{"compound": "monoclinic Cl₁₂Cs₂TaV", "space_group": "P2/m", "method": "DFT (PBEsol)", "E_mix (ref. CsVCl₆ and CsTaCl₆, both C2/m) [meV atom⁻¹]": 1.525}